Formula	Symmetry	System	Method	Remark	Result
NbN	Fm-3m	-	PBE	-	electronic DOS in a window of about ±0.2 eV centered on the Fermi energy 0.480 states/eV per atom
VSe<sub>2</sub> (vanadium diselenide)	P-3m1	on the lattice of SnSe2	LDA	-	electronic DOS in a window of about ±0.2 eV centered on the Fermi energy 1.203 states/eV per atom; DOS spin polarization near E<sub>F</sub> 84.16 %; highest spin magnetic moment among all atomic sites 1.256 μ_B
CuS (cupric sulfide)	-	two-dimensional crystal	LDA	-	electronic DOS in a window of about ±0.2 eV centered on the Fermi energy 1.047 states/eV per atom
La1 Ru3 Si2	P6/mmm	-	PBE	-	electronic DOS in a window of about ±0.2 eV centered on the Fermi energy 0.996 states/eV per atom
As1 Si1 V6	Pm-3	-1.5% uniaxial strain along [001], other dimensions held	SCAN	-	electronic DOS in a window of about ±0.2 eV centered on the Fermi energy 0.966 states/eV per atom
Cu2 O1 Se1	P-4m2	+1.6% biaxial strain in the (001) plane	PBE+D3(BJ)	-	electronic DOS in a window of about ±0.2 eV centered on the Fermi energy 0.445 states/eV per atom; average band velocity magnitude at E<sub>F</sub> 4.677 10⁵ m/s
Ta2HfC3	I4/mmm	on the lattice of Ta2NbC3	WC	-	electronic DOS in a window of about ±0.2 eV centered on the Fermi energy 0.279 states/eV per atom
η2-AlCu	C2/m	started as P-1	PBE+D3	-	electronic DOS in a window of about ±0.2 eV centered on the Fermi energy 0.214 states/eV per atom
Hf1 Ta3	Cmmm	-3% uniaxial strain along [001]	PBE	-	electronic DOS in a window of about ±0.2 eV centered on the Fermi energy 1.480 states/eV per atom
B2 CoTi	-	-	PBE	-	electronic DOS in a window of about ±0.2 eV centered on the Fermi energy 1.455 states/eV per atom; average band velocity magnitude at E<sub>F</sub> 2.991 10⁵ m/s; highest spin magnetic moment among all atomic sites 0.000 μ_B
As2 Ga2 In1 Sb1	P3m1	+4.5% biaxial strain in the (0001) plane	optB86b-vdW	doubtful	electronic DOS in a window of about ±0.2 eV centered on the Fermi energy 0.051 states/eV per atom
NbSe<sub>2</sub> (niobium diselenide)	-	two-dimensional crystal, +1.2% uniaxial strain in its plane, at right angles to a shortest lattice vector	revPBE	-	electronic DOS in a window of about ±0.2 eV centered on the Fermi energy 0.932 states/eV per atom; strain energy per atom 1.122 meV/atom; σ<sub>2D</sub> (uniaxial, tensile positive) 0.891 N/m
BSb (boron antimonide)	P4/nmm	-	r2SCAN	doubtful	electronic DOS in a window of about ±0.2 eV centered on the Fermi energy 0.314 states/eV per atom; average band velocity magnitude at E<sub>F</sub> 9.859 10⁵ m/s
C1 Hf2 N4 Zr3	R-3m	-1% biaxial strain in the (0001) plane	PBEsol	-	electronic DOS in a window of about ±0.2 eV centered on the Fermi energy 0.314 states/eV per atom; strain energy per atom 3.613 meV/atom; half-trace of the in-plane stress tensor (compression negative) -4.859 GPa
N5 Nb1 Ti4	R-3m	-	SCAN	-	electronic DOS in a window of about ±0.2 eV centered on the Fermi energy 0.397 states/eV per atom
Al2 N2 Sc3 Ta3	Amm2	+3% uniaxial strain along [100]	PBE	-	electronic DOS in a window of about ±0.2 eV centered on the Fermi energy 0.646 states/eV per atom
Al1 Hf1 Zr1	Ima2	-	PBE	-	electronic DOS in a window of about ±0.2 eV centered on the Fermi energy 1.030 states/eV per atom
Ge1 Pt1 Si1 V1	Pm	+3% biaxial strain in the (001) plane	SCAN	-	electronic DOS in a window of about ±0.2 eV centered on the Fermi energy 0.586 states/eV per atom
V2 W1	Fd-3m	-	PBE	-	electronic DOS in a window of about ±0.2 eV centered on the Fermi energy 0.550 states/eV per atom; Voigt–Reuss–Hill shear modulus 95.76 GPa; modulus of elasticity (Hill average) 252.7 GPa; elastic stiffness coefficient c<sub>11</sub> 368.4 GPa; elastic stiffness coefficient c<sub>12</sub> 165.7 GPa; elastic stiffness coefficient c<sub>44</sub> 92.18 GPa
Mo1 N3 Ta1 W1	R3	+1.5% biaxial strain in the (0001) plane	PBEsol	doubtful: the average over energy may be far from the value at the Fermi level itself, and can even change the other way	electronic DOS in a window of about ±0.2 eV centered on the Fermi energy 0.491 states/eV per atom
Bi2 Mg1 Si1	P3m1	-	PBEsol	-	electronic DOS in a window of about ±0.2 eV centered on the Fermi energy 0.459 states/eV per atom; average band velocity magnitude at E<sub>F</sub> 3.548 10⁵ m/s
Bi1 Pd1	P6<sub>3</sub>/mmc	-	PW91	-	electronic DOS in a window of about ±0.2 eV centered on the Fermi energy 0.489 states/eV per atom; average band velocity magnitude at E<sub>F</sub> 8.570 10⁵ m/s
RbScCuN2	P-4m2	-	PBE	-	electronic DOS in a window of about ±0.2 eV centered on the Fermi energy 0.523 states/eV per atom; DOS spin polarization near E<sub>F</sub> 22.75 %; highest spin magnetic moment among all atomic sites 0.222 μ_B
O6 Pb1 Ru2 Sr1	Fm-3m	-	PBEsol	doubtful: the k-mesh, or the interpolation on it, may be too coarse	electronic DOS in a window of about ±0.2 eV centered on the Fermi energy 0.509 states/eV per atom; highest spin magnetic moment among all atomic sites 1.131 μ_B
L10 MnGa	P4/mmm	-	PBEsol	-	electronic DOS in a window of about ±0.2 eV centered on the Fermi energy 0.463 states/eV per atom; average band velocity magnitude at E<sub>F</sub> 5.070 10⁵ m/s; DOS spin polarization near E<sub>F</sub> -25.92 %; highest spin magnetic moment among all atomic sites 2.426 μ_B
Nb1 S4 Sn1	-	two-dimensional crystal	rSCAN	-	electronic DOS in a window of about ±0.2 eV centered on the Fermi energy 0.377 states/eV per atom
Cu1 Pt3	Pmmm	at 10 GPa	LAK	-	electronic DOS in a window of about ±0.2 eV centered on the Fermi energy 1.226 states/eV per atom
Ga1 Ge2 Sc1 Te5	P3m1	+1% biaxial strain in the (0001) plane	r2SCAN	-	electronic DOS in a window of about ±0.2 eV centered on the Fermi energy 0.387 states/eV per atom
Co4 Hf1 Si4 Zr1	C2/m	+3% uniaxial strain along [100]	r2SCAN	-	electronic DOS in a window of about ±0.2 eV centered on the Fermi energy 0.436 states/eV per atom
LuNi<sub>2</sub>B<sub>2</sub>C (lutetium nickel borocarbide)	I4/mmm	+3.6% biaxial strain in the (110) plane	PBE+SOC	-	electronic DOS in a window of about ±0.2 eV centered on the Fermi energy 0.490 states/eV per atom
Br1 Cl1 Fe1	P4/nmm	-	WC	doubtful: the result may have an error that comes from the set-up or the analysis	electronic DOS in a window of about ±0.2 eV centered on the Fermi energy 1.778 states/eV per atom; DOS spin polarization near E<sub>F</sub> -99.05 %
Ir1 Ni1 Ru2	Pmm2	+1.5% uniaxial strain along [100], other dimensions held	PBEsol	-	electronic DOS in a window of about ±0.2 eV centered on the Fermi energy 1.184 states/eV per atom; average band velocity magnitude at E<sub>F</sub> 3.103 10⁵ m/s; strain energy per atom 4.479 meV/atom; tension-positive uniaxial stress 7.595 GPa